Crystal; Case; Theory; Remark; Result
α-cristobalite SiO2(101) with 4.9 single silanols per nm²; "surface O atom (bonded to H and Si, and to Al of the adsorbate; level with the adsorbate-free surface's top heavy atom) beside the adsorbed product of the step O-AlMe(OiPr)* + H2O → O-Al(OH)(OiPr)* + CH4 (earlier: AlMe2(OiPr) monomer binds at O-H and loses Me as CH4), coverage 0.61 per nm²"; PBEsol ΔSCF on r2SCAN+rVV10 geometries; "its lab check passed, but had no case like this; the product may have lower forms"; "O 1s XPS binding energy referred to the vacuum level of the surface before adsorption and calibrated to a single measured peak 540.04 eV; O 1s core-level shift with respect to the substrate line 2.10 eV"
gas-phase reaction PbMe → Pb + Me; -; PBE0-D3(BJ); spin-orbit coupling is treated only roughly; "R(Pb-C_LG) in the reactant, LG = leaving group 2.281 Å; total Wiberg-Mayer bond order to the leaving ligand 0.96; inverse compliance constant of the breaking bond 154 N/m; atoms-in-molecules (AIM) charge on the leaving ligand in the reactant -0.39 e; D_e (frozen fragment geometries) 237 kJ mol⁻¹"
amorphous Ga2O3; "O atom (of a hydroxyl; neighbours Ga at 1.89 Å (which has 4 O), Ga at 1.95 Å (5 O); H at 0.974 Å; 0.97 Å from the defect) at interstitial H (charge -1; as a hydroxyl; nearest metals Ga at 2.5 Å, Ga at 2.5 Å, Ga at 2.6 Å, Ga at 2.7 Å and Ga at 2.7 Å)"; LAK on r2SCAN geometries; "such values missed their lab check; a learned potential made the glass; metals trap two of the electrons, and in HSE06 such forms are almost never as stable as charge +1; includes a lasting rearrangement of the glass"; "electric quadrupole coupling constant C_Q of the O-17 nucleus 7.27 MHz; electric-field-gradient (EFG) asymmetry η 0.86"
initially clean monoclinic HfO2(-111) with 10.7 HCl per nm² adsorbed; removal of one surface atom as H2O(g), in-plane supercell area: 1.31 nm2; HSE06//r2SCAN+rVV10; "not checked against measurements; a rebuilt layer, which a real surface needn't reach; an upper bound"; removal energy at the easiest site found, with any ligands taken from the surface 0.70 eV